Simulation summary

Sr₂NaAsI₂ in #164 by DFT-r2SCAN -> theoretical band gap 2.1 eV
AuFe₂As in #11 by r²SCAN+rVV10 -> theoretical band gap 0.0 eV
MoFeBiPbO₆F in #9 by DFT-HSE06 -> theoretical band gap 2.0 eV
ScLa₂N₃ in #8 by DFT-r2SCAN -> theoretical band gap 0.7 eV
Lu2Sc7N9 in R-3 by DFT-HSE06 -> theoretical band gap 0.9 eV
NbLi₅O₄ in #11, without spin polarization by DFT-r2SCAN -> theoretical band gap 1.5 eV
TaO₅N in #15 by r²SCAN+rVV10 -> theoretical band gap 2.6 eV
ReTaBaNaO₆ in #131 by DFT-HSE06 -> theoretical band gap 2.4 eV
CrSI in #59 by DFT-HSE06 -> theoretical band gap 1.4 eV
Ba2SrTi2S6 in I4/mmm by DFT-HSE06 -> theoretical band gap 0.8 eV
Ni3CoO4 in Cmmm by DFT-HSE06 -> theoretical band gap 3.8 eV
TiAl₂O₅ in #15 by DFT-r2SCAN -> theoretical band gap 2.9 eV
AlMnLaO₄ in #129 by r²SCAN+U -> theoretical band gap 2.1 eV
LiYZrON2 in R3m by DFT-HSE06 -> theoretical band gap 3.1 eV
ordered Mg₀.₇₅Zn₀.₂₅S in #215 by DFT-HSE06 -> theoretical band gap 4.1 eV
ZnLa₂SrO₅ in #62 by DFT-r2SCAN -> theoretical band gap 3.3 eV
AuSr₃PO₂ in #194 by DFT-r2SCAN -> theoretical band gap 0.0 eV
Sc₂Ge₂TeF₁₃ in #2 by DFT-HSE06 -> theoretical band gap 0.2 eV
SnZr₂O₆ in #14 by r²SCAN+rVV10 -> theoretical band gap 2.4 eV
InRb₇Ge₈Te₁₂ in #146 by r²SCAN+rVV10 -> theoretical band gap 1.6 eV
SrTl₂As₂O₇ in #5 by DFT-r2SCAN -> theoretical band gap 3.9 eV
In₄As₂S₃ in #1 by r²SCAN+rVV10 -> theoretical band gap 1.2 eV
sinoite (Si₂ON₂) by DFT-HSE06 -> theoretical band gap 6.7 eV
LiLuN₄O₁₂ in #1, start: r²SCAN by GW (G₀W₀@r²SCAN) -> theoretical band gap 7.9 eV